Computed values

At the ωB97M-V/SMD//B3LYP-D4 with no outer waters level, the aqueous equilibrium [MoO(OH)3(H2O)] + NH2OH ⇌ [MoO(NH2OH)(OH)3] + H2O (ligand, in any protonation state: hydroxylamine) (remark: not checked against measurements, and ωB97M-V/SMD's mean absolute error on binding constants is 8.1 log units) shows a log_10 K (25 °C) of 5.8 and a standard Gibbs free energy of reaction at 25 °C of -33.3 kJ mol⁻¹. According to HSE06 on r2SCAN geometries, an O atom (bonded to 2 In, 1 Ga and 1 Zn; to 2 In and 1 Ga without the defect; 3.61 Å from the defect) at interstitial H (charge -1; as a hydroxyl; nearest metals In at 2.3 Å, In at 2.5 Å, Zn at 2.5 Å, In at 2.6 Å and In at 2.8 Å) in amorphous In-Ga-Zn-O (In:Ga:Zn = 4:2:3) (remark: such values missed their lab check; a learned potential made the glass; metals trap two of the electrons, and in HSE06 such forms are almost never as stable as charge +1) has a NQCC C_Q for ¹⁷O of 2.66 MHz. According to LAK on r2SCAN geometries, an O atom (bonded to 3 In at 2.02 to 2.13 Å) in low-density non-crystalline InGaZnO4 (mass density 4.75 g/cm³) (no defects, quench #2) (remark: such values missed their lab check; a learned potential made the glass) has a NQCC C_Q for ¹⁷O of 5.38 MHz. At the r2SCAN+rVV10 level, B(OEt)3 adsorbed on bare Cu(111) (adsorbed without dissociation, 0.67/nm²) shows a net charge of the adsorbed species by Bader partitioning of -0.10 e and a ΔΦ_ads of -0.71 eV. At the r2SCAN+rVV10 level, tris(N,N'-diisopropylformamidinato)yttrium adsorbed on α-cristobalite SiO2(101) with 4.9 single silanols per nm² (adsorbed without dissociation, 0.61/nm²) shows a net charge of the adsorbed species by Bader partitioning of 0.10 e and a vacuum-level change caused by the adsorbate of -0.71 eV. According to DD-PBE0 on HSE06 geometries, a vacancy of O next to a vacancy of O in monoclinic HfO2 (space group P21/c) (charge -1, spin 1/2, on the O site with 4 Hf at a mean 2.20 Å and the O site with 4 Hf at a mean 2.20 Å, about Ci symmetry, nucleus: Hf with 6 O at 2.04 to 2.26 Å, 3.32 Å from the atom with the most spin, mean of 2 alike) has a local spin population from Voronoi analysis of 0.062 electrons. At the r2SCAN level, a Ga atom (bonded to 5 O; to 6 O without the defect; 2.33 Å from the defect) at an O vacancy holding one H (charge +1; as H on metal; the missing O was bonded to 1 In and 2 Ga; nearest metals Ga at 1.8 Å, In at 2.2 Å, Ga at 2.3 Å, Ga at 3.4 Å and Ga at 3.7 Å) in In-Ga-O in the amorphous phase (In:Ga at. ratio 1:5) (remark: not checked against measurements; a learned potential made the glass; without the cell's charged background, about 0.2 eV higher per unit of positive charge; with the core hole its sign may differ) shows an initial-state ΔBE(Ga 1s) vs. the Ga mean in the defect-free film of -0.11 eV and a change in the atom's initial-state Ga 1s binding energy on introducing the defect of 0.03 eV. According to r2SCAN+rVV10, CaTiO3 (perovskite, 8 f.u.) with Ta-for-Ti substitution (×2) and Ca vacancy (×1) (lowest-energy configuration found, zero stress, space group P1) (remark: not checked against measurements) has a proportion of the valence band edge derived from oxygen states of 0.95, a Ti-projected weight of the conduction band edge of 0.92 and an O-projected weight of the conduction band edge of 0.05. At the r2SCAN level, a Zn atom (neighbours O at 1.92, 1.95 and 1.96 Å; H at 1.72 Å; nearest metal Zn at 2.84 Å; 1.72 Å from the defect) at interstitial H (charge 0; as H on metal; nearest metals Zn at 1.7 Å, Zn at 1.7 Å, Zn at 2.5 Å, Zn at 2.9 Å and Zn at 3.0 Å) in In-Zn-O in the amorphous phase (In:Zn at. ratio 1:5) (remark: a learned potential made the glass; the structure isn't a minimum in HSE06; the isotropic part lacks core polarization; this form is never the stable one in HSE06) shows a ⁶⁷Zn isotropic hf coupling of -29.3 MHz, a zinc-67 principal hyperfine parameter A of smallest magnitude of -18.5 MHz, a principal ⁶⁷Zn hyperfine coupling constant of intermediate magnitude of -28.3 MHz and a ⁶⁷Zn hyperfine tensor eigenvalue of greatest magnitude of -41.0 MHz. According to r2SCAN, polar o-ZrO2 with 6.25% of the cations replaced by Al and 1.56% of the O sites left vacant as compensation (uniform cation-plane-crossing switching path through Pbcm (oxygen crosses), (001) film, ε_biax = -3%, one quasirandom Zr30Al2O63 cell) (remark: not checked against measurements) has a polarization switching barrier of 106.5 meV per formula unit, a relative energy of the reversed state (initial state = 0, dopants not redistributed) of 17.1 meV per formula unit and a half of the polarisation reversal 2P_s along the c-axis of 66.3 μC cm⁻². At the scalar-relativistic PBE0 level, an isolated pair of neutral Rh and Lu atoms (lowest electronic state found, spin-unrestricted) (remark: unlike r2SCAN's) shows a N↑ − N↓ at 0.8 Å separation of 0.00. At the rev-vdW-DF2 level, a layer of NH adsorbates on the mixed Sc–Si termination of ScSi(010) (axis convention c < a < b) (slab cell with a surface area of 1.16 nm²) (remark: not checked against measurements) shows an E_form per adsorbate (mean, 0.9 nm⁻², reference states NH3(g), H2(g)) of -0.46 eV, an E_form per adsorbate (mean, 3.4 nm⁻², reference states NH3(g), H2(g)) of -0.66 eV and an E_form per adsorbate (mean, 11.2 nm⁻², reference states NH3(g), H2(g)) of -0.61 eV. At the r2SCAN+rVV10 level, BH3(ads) on clean W(110) (adsorbed without dissociation, 0.88/nm²) (remark: this method missed its lab check; counts from the monomer, though the vapour can be largely dimers) shows an adsorption energy, defined as E(adsorbate/surface) − E(surface) − E(free adsorbate) of -3.44 eV. According to HSE06, beryllium interstitial migration in ordered Hf0.5Zr0.5O2 (space group No. 7) (an ordered alloy, path: the lowest for long-range travel along one line, charge +2) (remark: a rival form or path lies close; not checked against measurements) has a pressure derivative of the migration barrier, dE_m/dP of -0.2 Å^3, a biaxial strain sensitivity of the activation energy for migration, (001) plane, tension positive of 4 meV/% and a dE_m/dε (uniaxial stress ∥ [100], tensile ε > 0) of 11 meV/%. According to RPBE//r2SCAN+rVV10, the reaction Cl(g) → Cl(surface) on initially bare GaAs(110), after adsorbing 1.5 Cl per nm² (1.35 nm² cell) (remark: r2SCAN+rVV10 missed its lab check on metals) has an average reaction energy from zero to this coverage of -2.57 eV. At the PBEsol ΔSCF on r2SCAN+rVV10 geometries level, a Ta atom (in C8H24N4Ta; bonded to 4 N, and to 2 O of the surface) of reacted Ta(NMe2)5 (split into C8H24N4Ta (on Mo and O) and C2H6N (on Mo)) on Mo(110) with one threefold-site O atom per two top-layer Mo atoms (2×1 periodicity) (coverage 0.89 × 10¹⁴ cm⁻²) (remark: not checked against measurements; other products may be lower; less sure for a transition metal in a compound) shows a core-level Ta 4f7/2 binding-energy shift (relative to Ta bonded to 5 N in gaseous Ta(NMe2)5, after adding the adsorbate-free surface's work function) of 1.06 eV. According to ωB97X-D3(BJ), gaseous ScBr⁻ (doublet, anion of: scandium monobromide) has a ZPE of 0.015 eV and an ω_harm of 240 cm-1. According to optB88-vdW//rev-vdW-DF2, surface-bound NO on the (10-11) facet of ruthenium (slab cell with a surface area of 0.93 nm²) has an average adsorption energy per adsorbate at a coverage of 11.9 nm⁻² (negative if bound) of -2.67 eV, an average adsorption energy per adsorbate at a coverage of 13.0 nm⁻² (negative if bound) of -2.58 eV and an average adsorption energy per adsorbate at a coverage of 15.1 nm⁻² (negative if bound) of -2.39 eV. According to r2SCAN+rVV10, polar orthorhombic (space group No. 29) ZrO2 co-substituted with Gd (12.5% of cation sites) and Ge (6.25% of cation sites) plus compensating O-site vacancies (3.12% of O sites) (stress-free, one Zr26Gd4Ge2O62 SQS, monodomain, 1 = long axis, 3 = polarization direction with fluorite as the nonpolar reference) (remark: not checked against measurements; the polar phase is strongly distorted) has a stiffness tensor element c44 of 61 GPa, a stiffness tensor element c55 of 59 GPa and a stiffness tensor element c66 of 80 GPa. At the r2SCAN + Landauer transport level, P at the Σ9 (221)[1-10] symmetric tilt grain boundary in fcc Ir (interstitial, 2.25 solute atoms per nm²) (remark: this method missed its lab check on pure metals' clean boundaries; may not be converged) shows an excess specific resistance relative to the clean boundary of 0.064 fΩ m², a specific resistance of 0.698 fΩ m², a ⟨R⟩, average electron reflection probability of 57.8 % and a Landauer–Büttiker conductance per unit area of 0.8276 ×10¹⁵ S/m². At the optB88-vdW//r2SCAN+rVV10 level, the reaction HfCl4 → HfCl3* + Cl* on hydroxylated hexagonal La2O3(0001) (10.0 OH/nm²) (in-plane cell area 1.20 nm²) (remark: r2SCAN+rVV10 missed its lab check on barriers; other bonds change too; the slab has a lower form; the surface has many forms, and lower ones may exist) shows a transition-state energy relative to the separated reactants of -2.91 eV. At the RPBE on rescaled r2SCAN geometries level, cleavage along a (111) plane doped with Si at Al sites in aluminum (space group No. 225) (Si areal density 3.63 nm⁻², i.e. 1 per 4 in-plane primitive cells, uncharged cell, interlayer spacing 2.30 Å at the cut) (remark: the same calculation in r2SCAN missed its lab check) shows a change in relaxed cleavage energy per silicon atom (energy of segregation from the crystal to the cleaved surface, negative means embrittlement) of -0.10 eV and a relative change in relaxed W_sep vs. the pure crystal of -3.9 %. According to PBE0-D3(BJ)//ωB97X-D3(BJ), the gas-phase dissociative ionization e⁻ + ZrF4(SMe2) → ZrF4 + Me2S⁺ + 2 e⁻ (remark: not checked against measurements) has a thermochemical threshold at 0 K of 9.15 eV. According to r2SCAN, wurtzite GaN with Li on 4.17% of the cation sites and Hf on 8.33% of the cation sites (stress-free, one quasi-random Ga42Hf4Li2N48 cell) (remark: not checked against measurements) has a lattice parameter a of 3.219 Å and a c lattice parameter of 5.207 Å. At the rev-vdW-DF2 level, Al(CH3)2Cl(ads) → Al(CH3)Cl(ads) + CH3(ads) on mixed-terminated (Al/Sc) Al3Sc(111) shows a breaking Al-C bond distance at the TS of 2.36 Å, an absolute value of the transition-state imaginary frequency, frozen slab of 185 cm-1, a q_Bader(ads) at the TS of -1.03 e and a zero-point energy correction to the forward activation energy of -0.03 eV. At the ωB97M-V/C-PCM//B3LYP-D4 level, HF-assisted hydrolysis of the Si-Cl bond of SiH2(SiH3)-Cl (cluster model of halogen-etched Si) in water (associative pathway, 3 additional explicit waters, etchant concentration 1 mol/L) (remark: this method missed its lab check; the change with temperature is unreliable; rough, as its top isn't a saddle) shows a base-10 logarithm of the per-bond Eyring rate in s⁻¹ at 80 °C and an etchant concentration of 1 mol L⁻¹ of 5.7. According to r2SCAN+rVV10, Ti(OtBu)4 adsorbed on hydroxylated α-Al2O3(0001), with 15.3 bridging OH per nm² (adsorbed without dissociation, 0.73/nm²) has a substrate deformation energy E_def,sub of 0.01 eV, an E_def(adsorbate) of 0.08 eV, an interaction energy of adsorbate and substrate frozen in their adsorbed geometries of -1.13 eV and a nonlocal correlation contribution to the adsorption energy (dispersion) of -0.78 eV. According to r2SCAN-D4//ωB97X-D3(BJ), the reactant complex of the gas-phase ligand exchange TiCl4 + SiH3N(CH3)2 → Ti(N(CH3)2)Cl3 + SiH3Cl (singlet) (remark: not checked against measurements) has a relative enthalpy at 298 K (vs. separated reactants) of -38.1 kJ mol⁻¹. At the r2SCAN level, 4H-SiC (P63mc) with Ga on 1.56% of the Si sites (7.6×10²⁰ cm⁻³) (periodic array of neutral dopants, site beside 4 C (hexagonal), at the undoped r2SCAN lattice, site symmetry 3m, no spin-orbit coupling) (remark: the same calculation in HSE06 missed its lab check; another form is close in energy, and other methods may prefer it) shows a computed hole-induced band gap change in the pristine host (jellium model, equal carrier density) of 0.019 eV, a Drude effective mass of the pure host with as many valence-band holes on a homogeneous negative background of 1.11 m0 and an unscreened Drude plasma frequency of the pure host with equivalent jellium-compensated hole doping of 0.971 eV. At the r2SCAN+rVV10 level, the reaction SiCl2(g) + Cl* → SiCl3* (insertion in a surface bond) at a surface Si atom on Cl/Si(001)-(2×1) (in-plane supercell area 2.36 nm²) shows a zero-point energy correction to the activation energy from the adsorbed state of 0.00 eV, a ZPE correction to the transition state energy, referenced to the separated reactants of 0.02 eV, a change in zero-point energy on adsorption, before reaction of 0.01 eV and a difference in zero-point energy between the product and the separated reactants (product minus reactants) of 0.07 eV. According to B2GP-PLYP-D3(BJ)//ωB97X-D3(BJ), gas-phase negative ion formation via e⁻ + TeHBr → TeH + Br⁻ (remark: not checked against measurements) has a thermochemical threshold at 0 K of -1.25 eV. According to ωB97M-V//ωB97X-D3(BJ), the gas-phase protolysis Pt(CH3)2(cod) + HI → Pt(CH3)(cod)I + CH4 (cod: 1,5-cyclooctadiene) (remark: this method missed its lab check on activation energies) has a H(TS) − H(separated reactants) at 298 K on the singlet (S = 0) surface of 26.2 kJ mol⁻¹.